Sc2Pt2Ga3Al (space group Cm), (010) surface, 10.5 Å film / r2SCAN+SOC / density of electronic states g(E) within roughly 0.2 eV on either side of the Fermi level 0.456 states/eV per atom
HfCu2In (space group Fm-3m), (110) surface, 4.5 Å film / DFT-HSE06 / density of electronic states g(E) within roughly 0.2 eV on either side of the Fermi level 0.502 states/eV per atom
Ti3Ir(110) slab (space group Fm-3m), film thickness 11.0 Å / DFT-HSE06 / density of electronic states g(E) within roughly 0.2 eV on either side of the Fermi level 1.103 states/eV per atom
BaCaPt(100) slab (space group P4/nmm), film thickness 9.4 Å / DFT-HSE06 / density of electronic states g(E) within roughly 0.2 eV on either side of the Fermi level 0.425 states/eV per atom
LaYNi4Sn2(11-20) slab (space group P-6m2), film thickness 8.7 Å / vdW-DF / density of electronic states g(E) within roughly 0.2 eV on either side of the Fermi level 0.753 states/eV per atom
Sc2RuIn(110) slab (space group P4/mmm), film thickness 6.9 Å / v2-sregTM / density of electronic states g(E) within roughly 0.2 eV on either side of the Fermi level 0.875 states/eV per atom
Ta2NbAsP2, (010) surface slab, approximately 15 Å in thickness, {10-10}-oriented in the parent hexagonal frame, tungsten in place of the outermost tantalum / DFT-r2SCAN / density of electronic states g(E) within roughly 0.2 eV on either side of the Fermi level 0.473 states/eV per atom
cobalt digermanide (CoGe2) (space group C2/m), (100) face, film thickness 14.4 Å / HISS / density of electronic states g(E) within roughly 0.2 eV on either side of the Fermi level 0.303 states/eV per atom